Calculated properties

ZrN (B1) Σ3(22-1)/(001)[1-10] ATGB
functional: DFT (r2SCAN)
remark: not checked against measurements; a lower structure may exist; the cut leaves faces that lie above the crystal's plain ones
work of separation: 2.90 J/m²

Σ29 (423)[11-2] symmetric tilt grain boundary in diamond-cubic Si
functional: DFT (PBEsol)
remark: not checked against measurements
work of separation: 2.40 J/m²

fcc Rh(111) junction with an O areal density of 28.4 × 10¹⁸ m⁻² between the two Rh leads, listed from the bottom up, close-packed rows parallel, the two leads twinned
functional: RPBE
remark: the same calculation in r2SCAN missed its lab check; an idealized interface; the parted faces rebuild
work of separation (at the weakest cut): 0.28 J/m²

(33-68)/(33-68) symmetric tilt interface with common [1-100] axis between two grains of hcp Ru
functional: RPBE
remark: not checked against measurements
work of separation: 4.10 J/m²

(311) twinning boundary in β-phase Sn
functional: DFT (r2SCAN)
remark: not checked against measurements; r2SCAN puts another bulk phase lower; the work of separation may be too high; the cut leaves faces that lie above the crystal's plain ones; may depend on the cell's size; the boundary is a wide layer
work of separation: 0.75 J/m²

Σ73 (661)[1-10] symmetric tilt grain boundary in fcc Al
functional: DFT (PBEsol)
remark: not checked against measurements
work of separation: 1.89 J/m²

FCC Au grain boundary (Σ17, symmetric tilt, rotation axis [1-10], boundary plane (334))
functional: RPBE
remark: not checked against measurements; a lower structure may exist; the work of separation may be too high; may depend on the cell's size
work of separation: 0.90 J/m²

Σ = 17 [001](410) symmetrical tilt boundary in NaCl-type TaC
functional: RPBE
remark: not checked against measurements
work of separation: 1.57 J/m²

the Σ9 (221)[1-10] symmetric tilt grain boundary in fcc Ir
functional: DFT (r2SCAN)
remark: not checked against measurements
work of separation: 4.45 J/m²

Σ29 (520)[001] symmetric tilt grain boundary in fluorite NiSi2
functional: DFT (r2SCAN)
remark: not checked against measurements; a lower structure may exist; may depend on the cell's size
work of separation: 2.04 J/m²

the Σ33 (225)[1-10] symmetric tilt grain boundary in CsCl-type RuAl
functional: DFT (r2SCAN)
remark: not checked against measurements; a lower structure may exist
work of separation: 4.36 J/m²

Σ99 (557)[1-10] symmetric tilt grain boundary in diamond-cubic Ge
functional: hybrid DFT (HSE06)
remark: not checked against measurements; a lower structure may exist; may not be converged; may depend on the cell's size
work of separation: 1.98 J/m²

Σ73 (830)[001] symmetric tilt grain boundary in fcc Cu
functional: DFT (r2SCAN)
remark: not checked against measurements
work of separation: 2.78 J/m²

symmetric Σ57 (445) tilt boundary about [1-10] in bcc-Mo
functional: DFT (r2SCAN)
remark: not checked against measurements
work of separation: 4.40 J/m²

(02-21) twin boundary in corundum Al2O3
functional: DFT (PBEsol)
remark: not checked against measurements
work of separation: 2.77 J/m²

(22-41)/(22-41) symmetric tilt interface with common [1-100] axis between two grains of hcp Hf
functional: RPBE
remark: not checked against measurements; the work of separation may be too high; may not be converged; may depend on the cell's size
work of separation: 2.92 J/m²